DFT results

TiNbO₄(OH) in Pnma
functional: r2SCAN+rVV10
electron mass parallel to the b-axis: 0.91 m₀
a-axis electron effective mass: 2.3 m₀

Li₃Bi₂NpSe₆ in C2/m
functional: r2SCAN
me* (3° from [100]): 0.47 m₀
electron mass parallel to the b-axis: 0.51 m₀
electron effective mass at 3° from the normal to the ab plane: 5.1 m₀

K₂Tl₂SnCl₆ in C2/m
functional: r2SCAN+rVV10
electron effective mass at 11° from the normal to the ab plane: 0.45 m₀
electron mass parallel to the b-axis: 0.50 m₀
me* (11° from [100]): 2.2 m₀

ZrSnO₄ in C2/c
functional: r2SCAN
electron effective mass at 2° from the c axis: 0.47 m₀
electron eff. mass (2° off the (100) normal): 0.73 m₀
electron mass parallel to the b-axis: 2.3 m₀

CsTl2SF in P21/m
functional: r2SCAN+rVV10
electron mass parallel to the b-axis: 0.22 m₀
electron effective mass at 2° from the c axis: 0.34 m₀
electron eff. mass (2° off the (100) normal): 2.9 m₀

K₂TiBr₂Cl₄ in I4/mmm
functional: r2SCAN+rVV10
in-plane (ab) electron effective mass: 3.9 m₀
electron effective mass along c: 1.7 m₀

Ag₃AlS₃ in P2₁/c
functional: r2SCAN
electron effective mass at 9° from the c axis: 0.21 m₀
electron mass parallel to the b-axis: 0.25 m₀
electron eff. mass (9° off the (100) normal): 0.32 m₀

C₉H₁₃CuN₄S₄ in P1̄
functional: r2SCAN+rVV10
effective electron mass along a direction 6° from [010]: 6.6 m₀
conduction-band effective mass at 12° from [101]: 27 m₀

LiY₂TaO₆ in R3
functional: r2SCAN
in-plane (ab) electron effective mass: 9.8 m₀
electron effective mass along c: 2.9 m₀

Sr₂CuRh₃O₈ in Cm
functional: r2SCAN
electron mass parallel to the b-axis: 8.2 m₀
electron effective mass at 16° from the normal to the ab plane: 14 m₀

Ba₅SiO₄Cl₆ in C2/c
functional: r2SCAN
conduction-band effective mass at 11° from [101̄]: 0.56 m₀
electron mass parallel to the b-axis: 0.71 m₀
electron effective mass along [101]: 0.71 m₀

LiAl₂(OH)₆Cl in P6₃/mcm
functional: r2SCAN+rVV10
in-plane (ab) electron effective mass: 0.53 m₀
electron effective mass along c: 0.60 m₀

NaTbSeS in R3m
functional: r2SCAN
in-plane (ab) electron effective mass: 0.47 m₀
electron effective mass along c: 0.71 m₀

NaScTe₂ in R3̄m
functional: r2SCAN+rVV10
in-plane (ab) electron effective mass: 0.55 m₀
electron effective mass along c: 1.1 m₀

C₄H₉Br₃FMnN in P2₁
functional: r2SCAN+rVV10
a-axis electron effective mass: 6.1 m₀
electron mass parallel to the b-axis: 45 m₀

Sr5CrN5 in C2/m
functional: r2SCAN
electron mass parallel to the b-axis: 0.62 m₀
electron effective mass at 6° from the normal to the ab plane: 0.90 m₀
me* (6° from [100]): 1.6 m₀

GaSi₂HS in R3m
functional: r2SCAN+rVV10
in-plane (ab) electron effective mass: 0.22 m₀
electron effective mass along c: 0.39 m₀

NdDyS₃ in Pnma
functional: r2SCAN
electron mass parallel to the b-axis: 0.38 m₀
electron effective mass along c: 0.39 m₀
a-axis electron effective mass: 0.43 m₀

LiCaAcSe₃ in P2₁/m
functional: r2SCAN+rVV10
electron mass parallel to the b-axis: 0.34 m₀
me* (4° from [100]): 0.37 m₀
electron effective mass at 4° from the normal to the ab plane: 4.3 m₀

AgZn₂WO₆ in P2₁/c
functional: r2SCAN
a-axis electron effective mass: 0.61 m₀
electron mass parallel to the b-axis: 3.1 m₀
effective electron mass along c*: 13 m₀

BaPb₂S₃ in Immm
functional: r2SCAN+rVV10
electron mass parallel to the b-axis: 0.15 m₀
a-axis electron effective mass: 0.64 m₀
electron effective mass along c: 1.4 m₀

LiGdOSe in P4/nmm
functional: r2SCAN
in-plane (ab) electron effective mass: 1.9 m₀
electron effective mass along c: 0.94 m₀

InAlO₃ in R3̄
functional: r2SCAN
in-plane (ab) electron effective mass: 0.33 m₀
electron effective mass along c: 0.28 m₀

RaPb₂O₂Te in P2₁/m
functional: r2SCAN+rVV10
electron effective mass at 2° from the c axis: 0.38 m₀
electron eff. mass (2° off the (100) normal): 0.43 m₀
electron mass parallel to the b-axis: 1.3 m₀